DFT results

According to HSE06, an Al atom (bonded to 3 O at 1.78 to 1.83 Å and 1 Al at 2.66 Å; 1.5 Å from the defect's centre; 4.7 Å into the amorphous Al2O3 from the interface) at an O vacancy (charge 0; 5.1 Å into the amorphous Al2O3 from the interface) in a stack of all-amorphous HfO2-on-Al2O3 stack (remark: one small model of the interface) has an IAO partial charge on Al in the ground state of 0.89 e.
According to HSE06, an Al atom (bonded to 4 O at 1.73 to 1.82 Å; 3.0 Å from the defect's centre; 5.4 Å into the amorphous Al2O3 from the interface) at In on Al's site (charge 0; 5.1 Å into the amorphous Al2O3 from the interface) in a stack of all-amorphous Al2O3-on-InGaZnO4 stack (remark: one small model of the interface) has an IAO partial charge on Al in the ground state of 1.35 e.
According to HSE06, an Al atom (bonded to 4 O at 1.82 to 2.04 Å and 1 Al at 2.78 Å; 1.6 Å from the defect's centre; 2.5 Å into the amorphous Al2O3 from the interface) at an O vacancy (charge 0; 2.8 Å into the amorphous Al2O3 from the interface) in a stack of Al2O3/Si(001) (remark: one small model of the interface) has an IAO partial charge on Al in the ground state of 1.00 e.